First-principles data

crystal & space group & theory & result & experiment \\
\hline
Mg$_{6}$PdCu & I4/mmm, no. 139 & r2SCAN meta-GGA & Re ε$_{r}$ at 633 nm wavelength -21; imaginary dielectric function ε$_{2}$(633 nm) 18 & - \\
SrLaBi & P4/nmm, no. 129 & r²SCAN+rVV10 & cell volume per atom 36.1 A^3/atom & - \\
BaSr$_{2}$LaPd & P4/mmm, no. 123 & r2SCAN meta-GGA & average Bader charge of Ba 0.31 e; average Bader charge of Sr 1.07 e; average Bader charge of La -0.02 e; average Bader charge of Pd -2.42 e & - \\
Cs3RbCu2F9 & P-3m1 & r2SCAN meta-GGA & energy separation to the next valence band of the same spin 0.97 eV & - \\
ZrNbN$_{2}$ & Pbcm, no. 57 & r2SCAN meta-GGA & number of electrons in occupied 4d states per Zr atom 2.5; centre of gravity of the occupied Zr 4d states with respect to the Fermi energy -4.02 eV; number of electrons in occupied 4d states per Nb atom 3.5; centre of gravity of the occupied Nb 4d states with respect to the Fermi energy -3.79 eV; number of electrons in occupied 2p states per N atom 4.1; centre of gravity of the occupied N 2p states with respect to the Fermi energy -5.23 eV & - \\
Ti3Ni2Ga4 & C2/m & r2SCAN meta-GGA & density of states at the Fermi energy 0.49 per eV per atom & - \\
Tl2GeS3 & P-1 & HSE06 hybrid DFT & calculated direct band gap 2.43 eV; calculated band gap with SOC 2.12 eV; calculated smallest direct gap including spin–orbit coupling (SOC) 2.31 eV & band gap = 2.3 eV \\
SrNiPdBi2 & P21/m & r2SCAN meta-GGA & density of states at the Fermi energy 0.48 per eV per atom & - \\
G-phase Ta$_{6}$Co$_{16}$Si$_{7}$ & - & r2SCAN meta-GGA & elastic constant C$_{11}$ 435 GPa; elastic constant C$_{12}$ 149 GPa; elastic constant C$_{44}$ 140 GPa & - \\
NaSr$_{2}$YSe$_{4}$ & P2/m, no. 10 & r²SCAN+rVV10 & cell volume per atom 27.5 A^3/atom & - \\
Ti$_{8}$GeSi$_{7}$ & P$\bar{1}$, no. 2 & r2SCAN meta-GGA & elastic constant C$_{11}$ 266 GPa; elastic constant C$_{12}$ 78.5 GPa; elastic constant C$_{13}$ 101 GPa; elastic constant C$_{22}$ 287 GPa; elastic constant C$_{23}$ 92.6 GPa; elastic constant C$_{33}$ 280 GPa & - \\
CuZn$_{2}$ & Cmcm, no. 63 & r2SCAN meta-GGA & cell volume per atom 12.9 A^3/atom & - \\
CuGaHfSe$_{3}$ & Cmcm, no. 63 & r2SCAN meta-GGA & density 6.92 g/cc & - \\
La$_{2}$MgPt$_{4}$Si$_{3}$ & P$\bar{4}$m2, no. 115 & r2SCAN meta-GGA & ε$_{2}$^inter(3 eV) 8.7; ε$_{2}$^inter(5 eV) 7.9 & - \\
SrSc$_{2}$Te$_{4}$ & Cmcm, no. 63 & r²SCAN+rVV10 & Pugh ratio (K/G) 2.00; longitudinal sound velocity 3.93 km/s; v$_{t}$ 2.15 km/s; average acoustic velocity 2.40 km/s; θ$_{D}$ 228 K; minimum lattice thermal conductivity 0.47 W/mK & - \\
SrAgScSe$_{3}$ & P2$_{1}$/m, no. 11 & r2SCAN meta-GGA & average Bader charge of Ag 0.14 e; average Bader charge of Sr 1.53 e; average Bader charge of Sc 1.81 e; average Bader charge of Se -1.16 e & - \\
CrPSeS$_{3}$ & C2/m, no. 12 & r²SCAN+rVV10 & elastic constant C$_{44}$ 9.3 GPa; elastic constant C$_{55}$ 10.1 GPa; elastic constant C$_{66}$ 51.4 GPa; elastic constant C$_{15}$ 2.3 GPa; elastic constant C$_{25}$ 4.0 GPa; elastic constant C$_{35}$ -1.9 GPa & - \\
V2O2(AsO4) & P212121 & r²SCAN+U & slope of E$_{g}$ versus pressure -10.9 meV/GPa; calculated hydrostatic deformation potential of the gap (dE_g/dlnV) 1.36 eV; calculated volume deformation potential of the minimum direct band gap 1.06 eV; normalized volume derivative of the magnetic moment, (V/M)(dM/dV) 0.11; bulk modulus B 125 GPa & - \\
Ba$_{2}$Ag$_{3}$BiSb$_{4}$ & P$\bar{4}$m2, no. 115 & HSE06 hybrid DFT & calculated band gap with SOC 0.00 eV & - \\
V$_{2}$Cr$_{3}$Ge & P6$_{3}$/mmc, no. 194 & r2SCAN meta-GGA & number of electrons in occupied 3d states per V atom 3.9; centre of gravity of the occupied V 3d states with respect to the Fermi energy -1.66 eV; number of electrons in occupied 3d states per Cr atom 5.2; centre of gravity of the occupied Cr 3d states with respect to the Fermi energy -2.18 eV; number of electrons in occupied 4s states per Ge atom 1.3; centre of gravity of the occupied Ge 4s states with respect to the Fermi energy -10.07 eV & - \\
Mg$_{2}$Au$_{3}$Al$_{2}$ & C2/m, no. 12 & r2SCAN meta-GGA & unscreened Drude ħω_p 7.10 eV; minimum unscreened plasma energy over polarizations 6.89 eV; energy of the lowest plasmon mode 10.55 eV; −ε′/ε″ (633 nm) 0.86; solar absorptance α$_{s}$ (opaque) 25 %; light transmittance τ$_{v}$ of a 10 nm layer 25 % & - \\
La$_{3}$Ag$_{3}$Zn & C2/m, no. 12 & r2SCAN meta-GGA & number of electrons in occupied 3d states per Zn atom 9.9; centre of gravity of the occupied Zn 3d states with respect to the Fermi energy -7.44 eV & - \\
NaBH$_{4}$ & Pnma, no. 62 & r2SCAN meta-GGA & elastic constant C$_{11}$ 34.6 GPa; elastic constant C$_{12}$ 12.5 GPa; elastic constant C$_{13}$ 13.9 GPa; elastic constant C$_{22}$ 44.0 GPa; elastic constant C$_{23}$ 13.8 GPa; elastic constant C$_{33}$ 38.3 GPa & - \\
AgGa$_{2}$O$_{2}$(PO$_{4}$) & C2/c, no. 15 & r2SCAN meta-GGA & mean Ag Bader volume 20.1 Å³; mean Ga Bader volume 8.0 Å³; mean P Bader volume 2.8 Å³; mean O Bader volume 14.6 Å³ & - \\
Mg$_{2}$RhGe$_{2}$ & C2/m, no. 12 & r2SCAN meta-GGA & ΔE$_{f}$ -0.43 eV per atom & - \\
Tl$_{2}$Pd$_{3}$PtS$_{6}$ & P$\bar{3}$m1, no. 164 & r2SCAN meta-GGA & electronic band gap at the r2SCAN level without SOC 0.90 eV & - \\
CaPd$_{3}$S$_{4}$ & Pm$\bar{3}$n, no. 223 & r2SCAN meta-GGA & Re ε$_{r}$ at 633 nm wavelength 9.1; imaginary dielectric function ε$_{2}$(633 nm) 17 & - \\
KNaTeF$_{6}$ & P312, no. 149 & r2SCAN meta-GGA & number of electrons in occupied 2p states per F atom 5.7; occupied F 2p band centre relative to the VBM -3.62 eV & - \\
PdZrF$_{6}$ & R$\bar{3}$, no. 148 & r2SCAN meta-GGA & energy separation to the next valence band of the same spin 0.00 eV & - \\
Rh$_{3}$Ge$_{2}$ & Cmcm, no. 63 & r2SCAN meta-GGA & ε$_{2}$^inter(3 eV) 15; ε$_{2}$^inter(5 eV) 8.7 & - \\
NaCuPS$_{4}$ & I4/mcm, no. 140 & r²SCAN shifted to the HSE06 gap & calculated excess of the optical onset over the energy gap 0.11 eV; direct absorption edge (α = 10 μm⁻¹) 1.83 eV; linear absorption coefficient (direct transitions, 589 nm) 55 per μm; ideal solar cell efficiency η (thickness L = 0.5 μm, direct absorption) 19.5 % & - \\
KPdBrF$_{2}$ & Cmcm, no. 63 & r2SCAN meta-GGA & unscreened Drude ħω_p 3.87 eV; minimum unscreened plasma energy over polarizations 0.13 eV; energy of the lowest plasmon mode 3.55 eV; interband threshold energy E$_{ib}$ 0.70 eV; transparency bandwidth above the plasmon resonance 2.10 eV; −ε′/ε″ (633 nm) 1.7 & - \\